Simulation summary

Boltzmann equation in the hybrid HSE06, with Zn's mass set to 200.6 run on Mg3ZnTe4 (space group P-43m), temperature: 300, grain: 20, mass of: Zn, mass: 200.6 finished: κl,avg (grain size 20 nm, T = 300 K, BTE/HSE06, mass of one species changed) = 1.56 W/(m·K)
Boltzmann equation in the hybrid HSE06, with Sr's mass set to 20.5 run on Sr2Zr7O16 (space group R-3), temperature: 300, grain: 20, mass of: Sr, mass: 20.5 finished: κl,avg (grain size 20 nm, T = 300 K, BTE/HSE06, mass of one species changed) = 2.56 W/(m·K)
Boltzmann equation in the hybrid HSE06, with O's mass set to 16.5 run on cubic pyrochlore Y₂Ge₂O₇, temperature: 300, grain: 20, mass of: O, mass: 16.5 finished: κl,avg (grain size 20 nm, T = 300 K, BTE/HSE06, mass of one species changed) = 2.79 W/(m·K)
Boltzmann equation in the hybrid HSE06, with Cd's mass set to 65.4 run on Cd4OS3 (space group P-43m), temperature: 300, grain: 20, mass of: Cd, mass: 65.4 finished: κl,avg (grain size 20 nm, T = 300 K, BTE/HSE06, mass of one species changed) = 2.38 W/(m·K)
Boltzmann equation in the hybrid HSE06, with Zn's mass set to 9 run on chalcopyrite ZnSiAs₂ (space group I4̄2d, No. 122), temperature: 300, grain: 20, mass of: Zn, mass: 9.0 finished: κl,avg (grain size 20 nm, T = 300 K, BTE/HSE06, mass of one species changed) = 6.35 W/(m·K)
Boltzmann equation in the hybrid HSE06, with S's mass set to 127.6 run on LaSF (space group P4/nmm), temperature: 300, grain: 20, mass of: S, mass: 127.6 finished: κl,avg (grain size 20 nm, T = 300 K, BTE/HSE06, mass of one species changed) = 2.48 W/(m·K)
Boltzmann equation in the hybrid HSE06, with S's mass set to 79 run on HgMg₄S₅ (space group R3m, No. 160), temperature: 300, grain: 20, mass of: S, mass: 79.0 finished: κl,avg (grain size 20 nm, T = 300 K, BTE/HSE06, mass of one species changed) = 2.45 W/(m·K)